{"compound": "TaNb₂Mo₈ intermetallic", "space_group": "C2/m", "system": "+1% (001) biaxial strain", "method": "HISS+SOC", "density of states within about 0.4 eV of the Fermi level [states/eV per atom]": 0.379}
{"compound": "Ni₃AuSn₂ intermetallic", "space_group": "P6/mmm", "system": "33% unlike-species pairs, P6/mmm ordering", "method": "r²SCAN", "remark": "doubtful", "density of states within about 0.4 eV of the Fermi level [states/eV per atom]": 0.534, "energy relative to the P6/mmm order with 67% unlike pairs [meV/atom]": -22.12}
{"compound": "Nb₃Ru₅Ir₄ intermetallic", "space_group": "Pmmm", "system": "at the lattice parameters of Nb₃Ru₅Co₄", "method": "HSE", "density of states within about 0.4 eV of the Fermi level [states/eV per atom]": 0.588}
{"compound": "Ba4Sr6NiPd", "space_group": "Pmmm", "method": "GGA-PBEsol", "density of states within about 0.4 eV of the Fermi level [states/eV per atom]": 1.038}
{"compound": "Au3Zn8", "space_group": "C2/m", "method": "WC", "density of states within about 0.4 eV of the Fermi level [states/eV per atom]": 0.209}
{"compound": "Au₉InSn₂ intermetallic", "space_group": "P6̄m2", "system": "(0001)-plane biaxial strain: +3%, cell clamped out of plane", "method": "GGA-PBEsol", "density of states within about 0.4 eV of the Fermi level [states/eV per atom]": 0.346, "mean in-plane stress, positive in tension [GPa]": 4.814}
{"compound": "Ti₃Ni₄ intermetallic", "space_group": "R3̄", "system": "at 6 GPa", "method": "r²SCAN", "density of states within about 0.4 eV of the Fermi level [states/eV per atom]": 0.764}
{"compound": "zinc indium gallium germanide (Zn₂In₂GaGe)", "space_group": "P1̄", "system": "67% unlike-species pairs, P1̄ ordering", "method": "r²SCAN", "density of states within about 0.4 eV of the Fermi level [states/eV per atom]": 0.336, "energy relative to the P1 order [meV/atom]": 5.248}